{"formula": "β-HfMo2O8", "case": "-3% uniaxial deformation along [100]", "xc": "DFT (r2SCAN)", "ΔE vs. the undeformed cell [meV per atom]": 3.576, "uniaxial stress σ (positive in tension) [GPa]": -2.806}
{"formula": "CdSnPAs", "sg": "I212121", "case": "+2% biaxial strain in the (100) plane", "xc": "DFT (PBEsol)", "ΔE vs. the undeformed cell [meV per atom]": 4.580, "mean biaxial stress (tension positive) [GPa]": 1.375}